ZnMnIrO6 [P-31c, #163] by r2SCAN+U → 2p orbital population per O atom (occupied states) 4.9, occupied O 2p band center relative to the valence band maximum -3.53 eV
Y6TeSe2S3 [C2/m, #12] by DFT-r2SCAN → selenium 4p band centre (filled states only, Fermi level at zero) -4.77 eV, 3p orbital population per S atom (occupied states) 4.6, sulfur 3p band centre (filled states only, Fermi level at zero) -5.77 eV
V6Mn5Ga [Immm, #71] by r2SCAN + SOC → magnetic anisotropy constant K 0.049 MJ/m³, anisotropy energy E_ani 0.0045 meV per magnetic atom
La4RuRh2 [C2/m, #12], 99Ru Mössbauer spectroscopy by DFT-r2SCAN → Ru IS vs. Ru metal 0.00 mm/s, signed quadrupole coupling constant (QCC) of Ru -0.52 mm/s, EFG V_zz (Ru) -6.67 ×10²¹ V/m², η_Q(Ru) 0.90
SnRuSe [P21/c] by DFT-r2SCAN → plasma frequency 2.55 eV, r.m.s. Fermi speed 2.70 ×10⁵ m/s, figure of merit ρ_0λ 22.8 ×10⁻¹⁶ Ω m², smallest intraband plasma frequency 2.11 eV, largest principal value of ω_p 2.82 eV, ρλ product along the best axis 19.1 ×10⁻¹⁶ Ω m²
LiCe4S5 [I4/m] by DFT-r2SCAN → formation energy -2.2 eV per atom
C10H10LiNO3 [C2, #5] by r2SCAN + SOC → magnitude of the valence-band spin splitting 0.00 meV, CB spin splitting 0.00 meV
Sr4Nb5O15 [C2/m] by DFT-r2SCAN → rigidity modulus 103 GPa, Young's modulus 262 GPa, transverse contraction ratio 0.28, calculated density 5.45 g/cc, hydrostatic bulk modulus 196 GPa, A_U 0.48
Ba2MgAu2 [Ibam, #72] by DFT-r2SCAN → distance between the nearest magnesium and gold atoms 2.79 angstrom, distance between the nearest barium and gold atoms 3.23 angstrom
alpha-KHF2 [I4/mcm, #140] by GW (G₀W₀@r2SCAN) → calculated bandgap energy 12.2 eV
PrV2O6(IO3) [Pbcm, #57] by DFT-r2SCAN (remark: 4f levels left out) → formation energy relative to the convex hull 0.0 meV per atom, calculated density 4.59 g/cc, ΔH_f (incl. SOC) -2.229 eV per atom
ZrTeS4 [P2/m, #10] by r2SCAN+rVV10 → electron effective mass m_e* along the b direction 0.26 m₀, effective mass of electrons at an angle of 15° to [10−1] 0.89 m₀, effective mass of electrons at an angle of 22° to [101] 2.4 m₀
RbCmSe2 [R-3m, #166] by r2SCAN+rVV10 → EFG V_zz (Rb) -4.82 ×10²¹ V/m², η_Q(Rb) 0.00, magnitude of the Rb quadrupole coupling constant 15.6 MHz, Rb NQR frequency ν_NQR (highest line) 7.78 MHz, EFG V_zz (Se) -0.171 ×10²¹ V/m², η_Q(Se) 0.30
Sr2Pt4CuSn3 [P-4m2] by DFT-r2SCAN → calculated density 10.3 g/cc
Sc6NbAl5 [Immm, #71] by DFT-r2SCAN → formation energy -0.4 eV per atom
C8H12MnN2O4S [Pmc21, #26] by DFT-HSE06 → calculated bandgap energy 4.7 eV